Computed values

Calculations on the (001) surface plane of CsSc3Ir2Sn [I4/mmm, #139] with r2SCAN meta-GGA yield a surface energy σ of 0.0 J/m^2.
Calculations on LiB11C3 [Ima2, #46] with r2SCAN meta-GGA yield a ρ_calc of 2.57 g/cm³ and an atomisation energy per atom of 6.35 eV atom⁻¹.
Calculations on the (101) surface plane of Fe4Pt3Ga [I4/mmm, #139] (slab: large) with r2SCAN meta-GGA yield a r2SCAN-calculated oxygen adsorption energy ΔE_O of -0.47 eV.
With r2SCAN meta-GGA, we obtain for the (101) surface plane of lead metaborate [P2/c, #13] (remark: perhaps lowered by a distortion) a surface energy σ of 0.2 J/m^2.
Calculations on Ba3PO2N2H [P21/c, #14] with r2SCAN meta-GGA yield a total magnetic moment per atom of 0.0 Bohr magnetons per atom.
Calculations on CeZr3C2N2 [P21/m, #11] with r2SCAN meta-GGA yield a total magnetic moment per atom of 0.0 Bohr magnetons per atom.
With r2SCAN meta-GGA, we obtain for Y23Ir20 [R-3m] an elongation of the Wulff shape of 1, an equilibrium crystal shape (ECS) flatness of 1.41, a proportion of the equilibrium particle surface occupied by the dominant facet type of 38 %, a weighted surface energy of the Wulff shape of 1.32 J/m^2, an energy of formation for a particle 5 nanometres in size of -0.636 eV atom⁻¹ and a sphericity of the Wulff shape of 0.89.
Calculations on Fe2Cr3O12 [C2/c, #15] with r2SCAN+U+rVV10 yield a formation energy of -1.5 eV atom⁻¹.